Within PW6B95-D3(BJ)//ωB97X-D3(BJ), the exchange reaction WOF₄(g) + SiH₂Cl₂(g) → WOClF₃(g) + SiH₂ClF(g) (remark: not checked against measurements) is found to have a H(products) − H(reactants) at 298 K of -21.6 kJ mol⁻¹. Within RPBE ΔSCF on r2SCAN+rVV10 geometries, a surface Ru atom (bonded to 9 Ru, and to Si of the adsorbate; 1.2 Å below the adsorbate-free surface's top heavy atom) beside reacted SiBr4 (split into Br2Si (on O and Ru) and 2 × Br (on Ru)) on Ru(0001)-(2×2) with 0.25 ML of O in hcp sites (θ = 0.99 nm⁻²) (remark: its lab check passed, but had no case like this; other products may be lower) is found to have a binding energy of the Ru 3d5/2 photoemission line (zero at the Fermi level, calibrated using one measured line) of 279.71 eV and a ruthenium 3d5/2 core-electron binding energy shift (ΔCEBE) from the same level in the substrate of -0.28 eV. Within rev-vdW-DF2, the band of the scissor of PH2 bonded to Si (one mode per cell) at the reacting site after the step PH3(g) → PH2* + H* (at an adatom and the nearest rest atom (bare Si and bare Si)) on clean Si(111)-2×2 with adatoms (1.5 nm² surface cell) (remark: the product may have lower forms) is found to have a vibrational frequency in the harmonic approximation of 1039 cm-1. The reaction EtSH → SEt* + H* (dissociative adsorption) on bare Cu(111) surface (0.88 nm² supercell) was studied in rev-vdW-DF2//r2SCAN+rVV10 (remark: r2SCAN+rVV10 missed its lab check on barriers), where its activation barrier relative to the adsorbed state equals 0.44 eV, its ΔE‡ measured from the infinitely separated reactants equals -0.29 eV, its reverse activation energy equals 0.86 eV and its Ea,overall (largest energy increase from any state to a later one) equals 0.44 eV. An O atom (neighbours Ga at 1.89 Å (which has 5 O), In at 2.11 Å (4 O), In at 2.42 Å (6 O), In at 2.61 Å (6 O); 2.82 Å from the defect) at an O vacancy holding one H (charge -1; as H on metal; the missing O was bonded to 2 In, 1 Ga and 1 Zn; nearest metals In at 1.8 Å, In at 1.9 Å, In at 2.7 Å, In at 3.3 Å and Ga at 3.6 Å) in amorphous In-Ga-Zn oxide (In:Ga:Zn = 5:1:3) was studied in r2SCAN ΔSCF (remark: not checked against measurements; a learned potential made the glass; it may ionize in a larger cell; metals trap two of the electrons, and in HSE06 such forms are almost never as stable as charge +1; without the cell's charged background, about 0.2 eV higher per unit of positive charge), where its O 1s core-level binding energy shift relative to the O average in the defect-free film equals -1.11 eV. Within r2SCAN+rVV10, pristine AlN(10-10) after adsorption of 4.3 HBr/nm² (0.93 nm² supercell) is found to have a shift of the vacuum level from the unmodified surface, relative to the potential deep in the slab of 1.56 eV. the reaction Ti(CH3CH(CH3)O)3(CH3C(CH3)O)* → Ti(CH3CH(CH3)O)3* + CH3C(CH3)O* on Si-terminated C54-TiSi2(111) was studied in harmonic transition-state theory on optB88-vdW//rev-vdW-DF2 (remark: the same calculation in rev-vdW-DF2 missed its lab check on barriers), where its log10 kf(200 °C) in s⁻¹ equals 5.2, its log10 kf(300 °C) in s⁻¹ equals 6.6, its log10 kf(400 °C) in s⁻¹ equals 7.6 and its base-10 logarithm of the per-site reverse rate constant in s⁻¹ at 300 °C and unit coverages equals 3.2. the gas-phase reaction BCl2(NSi2H6) → BCl2 + NSi2H6 (NSi2H6: disilylamido) was studied in PBE0-D3(BJ), where its initial-state B-N bond length for the ligand that is lost equals 1.401 Å, its total Wiberg-Mayer bond index to the leaving ligand equals 1.27, its relaxed force constant of the bond that breaks equals 593 N/m, its total Bader charge of the departing ligand in the reactant complex equals -0.71 e and its non-ZPE-corrected dissociation energy to fragments in their unrelaxed geometries equals 588 kJ mol⁻¹. Within ωB97M-V//PBE0-D3(BJ), gaseous Mn(dmamp)2 (dmamp: 1-dimethylamino-2-methyl-2-propoxo) is found to have an energy of the quartet relative to the sextet of 55.7 kJ/mol. Within r2SCAN+rVV10//rev-vdW-DF2, the bond scission of adsorbed C₂H₅ that gives CH₃CH* and H* on rhodium (111) (remark: not checked against measurements; the slab's lower magnetic state isn't used) is found to have a reaction energy for separately adsorbed reactants and products of -0.46 eV. Within RPBE + defect scattering theory, Si vacancy in LaSi2 in I41/amd (remark: not checked against measurements) is found to have a direction-averaged residual resistivity per atomic percent in the dilute limit of 21.3 μΩ cm per at.%. the gas-phase fragmentation [BiH₃]⁺ (rearranged structure) → H⁺ + BiH₂ was studied in ωB97M-V//ωB97X-D3(BJ) (remark: not checked against measurements), where its dissociation energy D_0 equals 7.62 eV. Within r2SCAN, a Zn atom (neighbours O at 1.86, 1.96 and 2.02 Å; nearest metal Zn at 2.99 Å; 2.1 Å from the defect) at an O vacancy (charge +1; the missing O was bonded to 1 Ga and 3 Zn; nearest metals Zn at 1.9 Å, Zn at 1.9 Å, Ga at 2.0 Å, Zn at 2.1 Å and Zn at 3.7 Å) in amorphous Ga-Zn oxide (Ga:Zn = 1:1) (remark: a learned potential made the glass; this form is never the stable one in HSE06) is found to have an integrated s spin density within the atom's PAW sphere of 0.009 electrons, an atomic p spin population (PAW sphere) of 0.015 electrons and a d-orbital spin population in the atom's PAW sphere of 0.011 electrons. Within LDA, SrTiO₃ (perovskite) with vacancy concentrations of 1/4 V_Sr and 1/4 V_O per formula unit (stress-free monoclinic cell (Cm), most stable ordering examined, a ≤ b ≤ c in pseudocubic notation, constant-strain values for one domain at 0 K) (remark: the same calculation in r2SCAN+rVV10 missed its lab check; a very soft mode makes the permittivity uncertain along one axis; functionals disagree over twofold along one direction; functionals disagree on whether it's polar; the cell is polar, so this may be a frozen ferroelectric's response; omits the quantum motion that keeps real SrTiO3 non-polar) is found to have an avg. static dielectric constant κ of 157, a static relative permittivity along the a axis of 38.7, an εb(0) of 21.9 and a static permittivity parallel to the c axis of 410. Within rev-vdW-DF2//r2SCAN+rVV10, the reaction O-H* + Hf(NMe2)4 → O-Hf(NMe2)3* + HNMe2 (Hf(NMe2)4 = tetrakis(dimethylamido)hafnium) at a full inhibitor layer of pivalic acid (bound by tBuCOOH + OH* → C5H9O2* + H2O; 3.3 per nm²) on a-HfO₂ (6.7 OH/nm²) (surface cell area 1.19 nm²) (remark: not checked against measurements; a surface atom is drawn up, over an unknown barrier; an unconfirmed saddle; one patch of a glass that a learned potential made) is found to have a transition-state level, with the zero of energy at the separated reactants of 1.94 eV, an activation energy from the adsorbed state of 2.49 eV and a transition-state energy difference between the inhibited and uninhibited surfaces (inhibited − uninhibited, each at its best site) of 3.61 eV. CH3NCH2 adsorbed on Sc/Si-terminated ScSi(010) (axes c < a < b) was studied in rev-vdW-DF2 (remark: this method missed its lab check; the program warned about an electronic state), where its energy of adsorption (negative = exothermic) equals -1.74 eV and its formation energy (gas-phase references: CH₄, NH₃, H₂) equals 1.37 eV. polar orthorhombic (Pca21) HfO2 with Mg on 3.12% of the cation sites and compensating vacancies on 1.56% of the O sites ((111) film at -3% biaxial strain, one quasi-random Hf31MgO63 cell, uniform polarization reversal with oxygen crossing the cation planes, through Pbcm) was studied in HSE06 on r2SCAN+rVV10 geometries (remark: not checked against measurements), where its transition-state energy for polarization switching, relative to the initial polar state equals 158.9 meV per formula unit. Within r2SCAN+rVV10, the reaction MoO2Cl2 → MoO2Cl* + Cl* at a full inhibitor layer of aniline (bound by aniline → aniline*; 0.9 per nm²) on non-crystalline Al₂O₃ with an areal fluorine density of 7.2 atoms nm⁻² (surface cell area 1.11 nm²) (remark: not checked against measurements; from a constrained structure, not a true saddle; one patch of a glass that a learned potential made; the constraint may raise the top; the slab has a lower form) is found to have a transition-state level, with the zero of energy at the separated reactants of -0.43 eV and an activation energy from the adsorbed state of 0.59 eV. A Si atom (in Cl3Si; bonded to 3 Cl, and to O of the surface) of reacted SiCl4 (split into Cl3Si (on O) and Cl (on Si)) on CH₃-functionalized a-SiO₂ with 4.1 Si-CH₃ sites per nm² (θ = 0.69 nm⁻²) was studied in r2SCAN ΔSCF on r2SCAN+rVV10 geometries (remark: its lab check passed, but had no case like this; one small patch, and a learned potential made the glass; other products may be lower), where its Si 2p3/2 binding energy (referenced to the vacuum level of the adsorbate-free surface, calibrated to one measured line) equals 108.66 eV, its silicon 2p3/2 core-electron binding energy shift (ΔCEBE) from the same level in the substrate equals 0.57 eV, its initial-state contribution to the substrate-referenced silicon 2p3/2 binding-energy shift equals 1.03 eV and its final-state relaxation term in BE(Si 2p3/2) − BE(substrate Si 2p3/2) equals -0.46 eV. a 3-layer stack of MoSe2 in AbA CaC AbA stacking (sites lettered from the bottom, anions in capitals) was studied in rev-vdW-DF2 with spin-orbit coupling (remark: not checked against measurements), where its valence-band maximum (VBM) at Γ vs. vacuum above the slab equals -5.284 eV, its projected weight of the highest-energy valence band state on layer 1 from the bottom equals 21 %, its projected weight of the highest-energy valence band state on layer 2 from the bottom equals 57 %, its projected weight of the highest-energy valence band state on layer 3 from the bottom equals 21 %, its conduction band edge at a fraction 0.56 of the path from Γ to K with respect to the vacuum level above the slab equals -4.289 eV and its proportion of the conduction-band-edge state localised in layer 1 from the bottom equals 23 %. An H atom (of a hydroxyl; nearest O at 0.984 and 1.88 Å; its O has In at 2.24 Å (which has 6 O), In at 2.32 Å (3 O), In at 2.38 Å (6 O)) at interstitial H (charge -1; as a hydroxyl; nearest metals In at 2.4 Å, In at 2.5 Å, In at 2.6 Å, In at 2.9 Å and In at 3.1 Å) in a-In–Ga–Zn–O with cation ratio In:Ga:Zn = 10:1:1 was studied in HSE06 on r2SCAN geometries (remark: such values missed their lab check, which had only other elements; a learned potential made the glass; it may ionize in a larger cell; metals trap two of the electrons, and in HSE06 such forms are almost never as stable as charge +1), where its quadrupolar coupling C_Q(²H) equals 0.246 MHz and its asymmetry ηQ of the quadrupole coupling tensor equals 0.03. Within r2SCAN+rVV10//rev-vdW-DF2, WOCl₄ in I4, no. 79 (remark: not checked against measurements; has imaginary modes) is found to have a harmonic free energy of formation at 200 °C from solid W and O₂ gas at 1 bar and Cl₂ gas at 1 bar of -1.103 eV per atom, a harmonic free energy of formation at 300 °C from solid W and O₂ gas at 1 bar and Cl₂ gas at 1 bar of -1.038 eV per atom and a harmonic free energy of formation at 400 °C from solid W and O₂ gas at 1 bar and Cl₂ gas at 1 bar of -0.974 eV per atom. RuCp2 adsorbed on hydroxylated wurtzite ZnO(10-10), with 3.0 terminal OH, 3.0 bridging OH and 3.0 H2O per nm² (adsorbed without dissociation, 0.75/nm²) was studied in r2SCAN+rVV10, where its nearest nonbonded approach of adsorbate Ru to surface H equals 2.98 Å and its maximum adsorption-induced Ru–C bond length change equals 0.017 Å. An In atom (bonded to 6 O; 2.87 Å from the defect) at interstitial H (charge +1; as a hydroxyl; nearest metals Zn at 2.3 Å, Zn at 2.5 Å, Ga at 2.5 Å, In at 2.9 Å and Ga at 3.0 Å) in a-In–Ga–Zn–O with cation ratio In:Ga:Zn = 1:1:2 was studied in HSE06 on r2SCAN geometries (remark: such values missed their lab check, which had only other elements; a learned potential made the glass), where its ¹¹⁵In NMR quadrupolar coupling parameter C_Q equals -270 MHz.